{"compound": "Cd3SeTe2", "space_group": "Cc, no. 9", "method": "HSE06 hybrid DFT", "calculated band gap [eV]": 1.40}
{"compound": "cobalt dititanate", "space_group": "Cmcm, no. 63", "method": "r2SCAN+U", "largest atomic moment [μB]": 2.54, "magnetisation [T]": 0.00, "lead of parallel spins over the best other order [meV per magnetic atom]": -12.1}
{"compound": "HfRu2Ti", "space_group": "P4/mmm, no. 123", "method": "r2SCAN meta-GGA", "bulk modulus [GPa]": 217}
{"compound": "(100)-oriented lithium metasilicate surface", "space_group": "Cmc21, no. 36", "method": "r2SCAN+rVV10", "ionization potential [eV]": 6.17}
{"compound": "(201)-oriented chlorotrifluorosilane surface", "space_group": "Cmc21, no. 36", "method": "r2SCAN+rVV10", "surface energy [J/m²]": 0.11}
{"compound": "SiTe2Y3", "space_group": "Immm, no. 71", "method": "r2SCAN+rVV10", "shear modulus [GPa]": 42, "Young's modulus [GPa]": 105}
{"compound": "(21-31)-oriented Ge7Pd12Y2 surface", "space_group": "P-3, no. 147", "method": "r2SCAN meta-GGA", "surface energy [J/m²]": 1.26}
{"compound": "(105)-oriented Pt2ReRh2 surface", "space_group": "I4/mmm, no. 139", "method": "r2SCAN meta-GGA", "work function [eV]": 5.32}